DFT results

When the reaction NH2* + aniline → NHPh* + NH3 (surface group's replacement) on Si(100)-(2×1), with one NH2 and one H on each dimer, and every NH2 on the same side of the row (1.18 nm² cell) is calculated with transition-state theory on HSE06-D3(BJ)//r2SCAN+rVV10 (remark: not checked against measurements), the log10 of the rate constant (s⁻¹) for reaction from the adsorbed state at 100 °C is -6.2, the log10 of the rate constant (s⁻¹) for reaction from the adsorbed state at 200 °C is -2.3, the log10 of the rate constant (s⁻¹) for reaction from the adsorbed state at 300 °C is 0.1 and the log10 of the rate constant (s⁻¹) for reaction from the adsorbed state at 400 °C is 1.9. When the reaction BH3(g) → BH2* + H* (dissociative adsorption; BH2 goes to the Sn atom and H to the Si atom) at the two atoms of one dimer (bare Si and bare Sn) on clean (001) surface of silicon with 2×1 periodicity (A = 2.36 nm² per surface cell) is calculated with transition-state theory on rev-vdW-DF2//r2SCAN+rVV10 (remark: r2SCAN+rVV10 missed its lab check on barriers), the log10 of the rate constant in s⁻¹ from the adsorbed state at 400 °C is 11.4, the log10 of the rate constant in s⁻¹ from the adsorbed state at 600 °C is 11.8, the log10 of the rate constant in s⁻¹ from the adsorbed state at 800 °C is 12.0 and the log10 of the rate constant in s⁻¹ from the adsorbed state at 1000 °C is 12.2. When the reaction Cl* + H* → HCl(g) (recombinative desorption) at the two atoms of one dimer (Si-Cl and C-H) on H-terminated Si(001)-(2×1) except at the reaction site (A = 2.36 nm² per surface cell) is calculated with transition-state theory on r2SCAN+rVV10 (remark: this method missed its lab check on barriers; a lower path may exist; the products lie above the transition state), the log10 of the rate constant in s⁻¹ at 400 °C is -6.8, the log10 of the rate constant in s⁻¹ at 600 °C is -2.0, the log10 of the rate constant in s⁻¹ at 800 °C is 1.1 and the log10 of the rate constant in s⁻¹ at 1000 °C is 3.2. We ran transition-state theory on RPBE//r2SCAN+rVV10 on the reaction O-H* + O-Sn(NMe2)3* → (O)2Sn(NMe2)2* + HNMe2 (later ligand exchange; following O-H* + Sn(NMe2)4 → O-Sn(NMe2)3* + HNMe2; the grafted Sn is bonded to two O of the surface) on amorphous InGaZnO4 with 6.9 OH per nm² (1.16 nm² cell) (remark: r2SCAN+rVV10 missed its lab check on barriers; one patch of a glass that a learned potential made; the products lie above the transition state) and found that its log10 of the rate constant in s⁻¹ at 100 °C is 5.9, its log10 of the rate constant in s⁻¹ at 200 °C is 7.2, its log10 of the rate constant in s⁻¹ at 300 °C is 8.0 and its log10 of the rate constant in s⁻¹ at 400 °C is 8.6.